Formula  Symmetry  Case  Theory  Result
Sb₂SSe₂  P3̄m1, #164  -  rev-vdW-DF2  B_0 35 GPa
Cd6S5Te  R3  -0.5% uniaxial strain along [1-100]  GW (G₀W₀@r2SCAN)  calculated smallest direct gap 1.877 eV
Cd₅SnSTeSe₄  Cm, #8  -  DFT-PBEsol  density of states within about 0.4 eV of the Fermi energy 0.122 states/eV per atom
ScSeCl  Pmmn, #59  -  MS1  calculated energy gap 1.90 eV